3C-carborundum, S_C center, q = +2, without phonon-carrier scattering
functional: HSE06 (partly with r²SCAN force constants) + T-matrix and Boltzmann transport
remark: the same calculation in r2SCAN missed its lab check on dopants that give free carriers; the defect's scattering is probably a little low; may not be converged in the phonon mesh
lattice thermal conductivity at 300 K (1e17 defects/cm³): 540 W/(m K)
lattice thermal conductivity at 300 K (1e18 defects/cm³): 533 W/(m K)
lattice thermal conductivity at 300 K (1e19 defects/cm³): 482 W/(m K)
lattice thermal conductivity at 300 K (1e20 defects/cm³): 330 W/(m K)
lattice thermal conductivity at 300 K (1e21 defects/cm³): 171 W/(m K)

beta-trisilicon tetranitride (P63/m), In_Si center, In shifted off its lattice site (interstitial-like, adjacent vacancy), net defect charge -3, no phonon scattering by carriers, direction-averaged
functional: PBEsol (partly with r²SCAN force constants) + T-matrix and Boltzmann transport
remark: the same calculation in r2SCAN missed its lab check on dopants that give free carriers; the defect's scattering is probably a little low; rough, as it's largely extrapolated to long waves; this method makes the pure crystal's conductivity far too high
lattice thermal conductivity at 300 K (1e21 defects/cm³): 16.3 W/(m K)

wurtzite AlN (P63mc), P on Al's site, charge -2, P relaxed off the site, no free-carrier scattering, averaged over directions
functional: HSE06 (partly with r²SCAN force constants) + T-matrix and Boltzmann transport
remark: the same calculation in r2SCAN missed its lab check on dopants that give free carriers; the defect's scattering is probably a little low
lattice thermal conductivity at 300 K (1e17 defects/cm³): 338 W/(m K)
lattice thermal conductivity at 300 K (1e18 defects/cm³): 322 W/(m K)
lattice thermal conductivity at 300 K (1e19 defects/cm³): 239 W/(m K)
lattice thermal conductivity at 300 K (1e20 defects/cm³): 97.1 W/(m K)

zinc-blende boron nitride, Al_B center, charge q = 0, n_def = 1×10²⁰ cm⁻³
functional: r²SCAN + T-matrix and Boltzmann transport
remark: this method missed its lab check
lattice thermal conductivity at 300 K (free paths limited by boundaries to 20 nm): 56.7 W/(m K)
lattice thermal conductivity at 300 K (free paths limited by boundaries to 100 nm): 140 W/(m K)
lattice thermal conductivity at 300 K (free paths limited by boundaries to 1000 nm): 268 W/(m K)

alpha-aluminum(III) oxide (R-3c), Mo_Al center, defect charge +3, conc. 1E20 cm-3, w/o free-carrier scattering, directional avg.
functional: HSE06 (partly with r²SCAN force constants) + T-matrix and Boltzmann transport
remark: the same calculation in r2SCAN missed its lab check on dopants that give free carriers; the defect's scattering is probably a little low; may not be converged in the phonon mesh
lattice thermal conductivity at 300 K (free paths limited by boundaries to 20 nm): 9.73 W/(m K)
lattice thermal conductivity at 300 K (free paths limited by boundaries to 100 nm): 14.4 W/(m K)
lattice thermal conductivity at 300 K (free paths limited by boundaries to 1000 nm): 20.5 W/(m K)

ZnO (zinc monoxide), Ga_Zn center, q = +1, defect density 1×10²⁰ cm⁻³, without phonon-carrier scattering
functional: HSE06 (partly with r²SCAN force constants) + T-matrix and Boltzmann transport
remark: the same calculation in r2SCAN missed its lab check on dopants that give free carriers; the defect's scattering is probably a little low
lattice thermal conductivity at 300 K (perpendicular to c): 49.5 W/(m K)
lattice thermal conductivity at 300 K (along c): 51.1 W/(m K)

beta-Ga2O3 (C2/m), Al on Ga's site, tetrahedral Ga site, neutral, 1e20 defects/cm³, axes b < c < a
functional: HSE06 (partly with r²SCAN force constants) + T-matrix and Boltzmann transport
remark: the same calculation in r2SCAN missed its lab check
lattice thermal conductivity at 300 K (along a): 12.0 W/(m K)
lattice thermal conductivity at 300 K (along b): 19.0 W/(m K)
lattice thermal conductivity at 300 K (perpendicular to a and b): 16.0 W/(m K)

GaN (gallium mononitride), O_i center, q = -2, defect density 1×10²⁰ cm⁻³, without phonon-carrier scattering
functional: r²SCAN + T-matrix and Boltzmann transport
remark: this method missed its lab check on dopants that give free carriers; the defect's scattering is probably a little low
lattice thermal conductivity at 300 K (perpendicular to c): 97.1 W/(m K)
lattice thermal conductivity at 300 K (along c): 97.0 W/(m K)

cubic diamond (carbon), Cu_i center, q = +1, without phonon-carrier scattering
functional: r²SCAN + T-matrix and Boltzmann transport
remark: this method missed its lab check on dopants that give free carriers; may not be converged in the phonon mesh; rough, as a distortion around the defect is nearly unstable
lattice thermal conductivity at 300 K (1e17 defects/cm³): 2270 W/(m K)
lattice thermal conductivity at 300 K (1e18 defects/cm³): 2070 W/(m K)
lattice thermal conductivity at 300 K (1e19 defects/cm³): 1200 W/(m K)
lattice thermal conductivity at 300 K (1e20 defects/cm³): 282 W/(m K)
lattice thermal conductivity at 300 K (1e21 defects/cm³): 45.8 W/(m K)

zinc-blende GaAs (F-43m), H on As's site, neutral, H relaxed off the site, like an interstitial beside a vacancy, 1e20 defects/cm³
functional: HSE06 (partly with r²SCAN force constants) + T-matrix and Boltzmann transport
remark: the same calculation in r2SCAN missed its lab check; from a small supercell, whose images affect the defect strongly; rough, as an atom is too loosely held to be harmonic
lattice thermal conductivity at 300 K (with only the defect's mass change): 37.5 W/(m K)
lattice thermal conductivity at 300 K (with only the defect's force-constant change): 12.9 W/(m K)

Ge (germanium), Au_i center, q = +1, without phonon-carrier scattering
functional: HSE06 (partly with r²SCAN force constants) + T-matrix and Boltzmann transport
remark: the same calculation in r2SCAN missed its lab check on dopants that give free carriers; rough, as an atom is too loosely held to be harmonic
lattice thermal conductivity at 300 K (1e17 defects/cm³): 66.1 W/(m K)
lattice thermal conductivity at 300 K (1e18 defects/cm³): 63.2 W/(m K)
lattice thermal conductivity at 300 K (1e19 defects/cm³): 51.3 W/(m K)
lattice thermal conductivity at 300 K (1e20 defects/cm³): 27.4 W/(m K)